Q: What does SevenNet-l3i5 (machine-learned potential) give for CSi3O8 (space group P3m1) (remark: without LO-TO splitting)?
A: The highest Γ-point phonon frequency is 1335 cm^-1.

Task: estimate the DFT (r2SCAN) result for HfGeSi2O8 (space group P3m1).
Answer: mass density 2.937 g/cc, ⟨d_NN⟩ 1.670 Å, lattice constant a 5.468 Å, c 9.505 Å and average of the 4 shortest interatomic distances from the Hf site 1.895 Å

Task: estimate the MACE-MPA-0 (machine-learned potential) result for Hf3ZrO8 (space group Amm2) (+3% uniaxial strain along [001]).
Answer: atomic volume 12 Å^3/atom

Task: estimate the DFT-PBE result for Co3NiSi8 (space group C2/m) ((100) in-plane biaxial strain of +2.4%, no out-of-plane cell relaxation).
Answer: mean density of states in a window of roughly ±0.4 eV centred on E_F 0.309 states/eV per atom and mean in-plane stress σ_∥ (positive = tensile) 8.649 GPa